Calculated properties

Crystal	Space group	System	Method	Remark	Surface energy [J/m2]
Hf4N3(10-17) surface	R3m	-	r2SCAN+rVV10	-	2.17
NdIr2Zn9(211) surface	I4_1/amd	-	r²SCAN	-	1.31
Ga3Ru(NO2)4(NO3)16(100) surface	C2	-	r2SCAN+rVV10	may be polar	0.27
MgTi3N4	Pm-3m	(100) surface	r2SCAN+rVV10	-	1.64
Fe8Ni(20-1) surface	C2/m	-	r²SCAN	-	2.67
ScTaOs2(211) surface	Fm-3m	-	r²SCAN	-	3.18
CsAgSn3	I4mm	(105) surface	r2SCAN+rVV10	-	0.54
Eu4H9(111) surface	I4/mmm	-	r²SCAN	-	0.67
Fe2CoSi(112) surface	P4/nmm	-	r²SCAN	-	2.32
VRh4Pt4	I4/mmm	(411) surface	r²SCAN	-	2.30
Ca2In(101) surface	Pnma	-	r²SCAN	-	0.72
orthorhombic perovskite NdVO3(001) surface	-	-	r²SCAN	-	1.55